At the r2SCAN level, LaCu2Ge2 (space group I4/mmm) shows a r2SCAN resistivity of a square wire of width 8 nm at 300 K, including any spin-orbit correction of 25.7 μΩ-cm, a τ_Drude (300 K, r2SCAN, SOC-corrected where applicable) of 12.8 fs, a phonon contribution to the electrical resistivity at 77 K (Ziman formula) of 2.70 μΩ-cm, a ħω_p (r2SCAN, incl. any SOC correction) of 5.08 eV, a temperature coefficient of the phonon-limited resistivity at 300 K (r2SCAN, with any spin-orbit correction) of 0.354 % per K and a ratio of worst-direction to best-direction resistivity in r2SCAN, after any SOC correction of 1.26.
According to r2SCAN, NdAl2Ge2 (space group P-3m1) has a r2SCAN resistivity of a square wire of width 8 nm at 300 K, including any spin-orbit correction of 25.3 μΩ-cm, an electron momentum relaxation time at 300 K (Drude model) of 11.5 fs, a ρ_ph(77 K) from Ziman's formula (r2SCAN, with any SOC correction) of 3.35 μΩ-cm, an unscreened plasma frequency ω_p from the r²SCAN functional of 4.59 eV, a temperature coefficient of the phonon-limited resistivity at 300 K (r2SCAN, with any spin-orbit correction) of 0.363 % per K and a ratio of worst-direction to best-direction resistivity in r2SCAN, after any SOC correction of 6.90.